According to r2SCAN+rVV10//rev-vdW-DF2, the reaction Ru(CH2CHCHCH2)(PhEt)* → Ru(CH2CHCHCH2)* + PhEt* on Ru(0001) precovered with 10.1 H per nm² (1.59 nm² cell, PhEt: ethylbenzene) (remark: the same calculation in rev-vdW-DF2 missed its lab check on clean surfaces' barriers; the barrier may be far too high, as the path may not begin at the reactant's lowest pose; the search may have missed a lower arrangement of the layer; the clean surface was searched harder than the layer) has an ETS(covered) − ETS(clean), both relative to the gas phase of 1.03 eV.